Formula & Symmetry & Theory & Volume [Å³ per atom] \\
\hline
Cu-Co-Sn compound CuCoSn$_{4}$ & I422 & PET-OMat-S (machine-learned potential) & 19.9 \\